Calculated properties

At the r2SCAN level, ordered NiGa₀.₅Al₁.₅ (P4̄m2, no. 115) shows a stiffness coefficient c11 of 194 GPa, a stiffness coefficient c12 of 86.9 GPa, a stiffness coefficient c13 of 88.0 GPa, a stiffness coefficient c33 of 194 GPa, a stiffness coefficient c44 of 56.1 GPa and a stiffness coefficient c66 of 53.7 GPa.
According to r2SCAN+rVV10, I6 Na1 Rb2 Sc1 (Fm3̄m, no. 225) has a calculated lowest direct bandgap of 2.53 eV and a bandgap calculated with spin–orbit coupling (SOC) of 2.34 eV.
At the r2SCAN level, Mn4 Mo1 V3 (Pmmm, no. 47) shows a DOS at E_F of 0.72 per eV per atom.
According to r2SCAN, S8 Sc3 Y5 (R3̄m, no. 166) has a shortest Sc–S distance of 2.65 angstrom and a shortest Y–S distance of 2.71 angstrom.
According to r2SCAN+rVV10, Bi2 Fr2 Pt1 (Cmcm, no. 63) has an average Fr Bader charge of 0.70 e, an average Pt Bader charge of -0.85 e and an average Bi Bader charge of -0.27 e.
According to r2SCAN, Ga1 Ge1 Mg2 (Amm2, no. 38) has a plasma energy of 4.76 eV, a root mean square (RMS) electron velocity on the Fermi surface of 10.3 ×10⁵ m/s, a λ × ρ_0 of 23.2 ×10⁻¹⁶ Ω m², an ω_p,min of 3.91 eV, a maximum plasma frequency of 5.98 eV and an electrical resistivity times electron mean free path (ρ·λ) for transport along the best axis of 15.7 ×10⁻¹⁶ Ω m².
At the r2SCAN+rVV10 level, Bi2 K8 Se1 (Immm, no. 71) shows a K 3p electron count per atom (filled states) of 6.0, an occupied K 3p band center relative to the valence band maximum of -15.01 eV, a Bi 6s electron count per atom (filled states) of 1.8, an occupied Bi 6s band center relative to the valence band maximum of -9.04 eV, a Bi 6p electron count per atom (filled states) of 4.8 and an occupied Bi 6p band center relative to the valence band maximum of -0.45 eV.
At the r2SCAN level, I1 O6 Rb1 Rh1 (P312, no. 149) shows a distance to the convex hull of 52 meV atom⁻¹, an atomisation energy per atom of 3.55 eV per atom, a crystal density of 4.61 g/cm^3 and a DFT+SOC formation energy of -0.821 eV per atom.
At the r2SCAN level, MoCr2PtN (P4/mmm) shows a mean Bader basin volume V_Bader of Mo of 13.0 Å³, a mean Bader basin volume V_Bader of Cr of 9.8 Å³, a mean Bader basin volume V_Bader of Pt of 21.8 Å³ and a mean Bader basin volume V_Bader of N of 8.7 Å³.
At the r2SCAN level, Cd1 Ge2 Ho2 (P4/mbm, no. 127) shows a Ho 5d electron count per atom (filled states) of 2.3, a centroid of the occupied Ho 5d PDOS (E_F = 0) of -2.45 eV, a Cd 4d electron count per atom (filled states) of 9.9, a centroid of the occupied Cd 4d PDOS (E_F = 0) of -9.24 eV, a Ge 4s electron count per atom (filled states) of 1.4 and a centroid of the occupied Ge 4s PDOS (E_F = 0) of -9.02 eV.
At the r2SCAN level, Dy5 Ga3 (I4/mcm, no. 140) shows a ΔE_f of -0.59 eV per atom.
At the r2SCAN level, Al1 Fe2 Zr1 (Fm3̄m, no. 225) shows a DOS at E_F of 0.98 per eV per atom.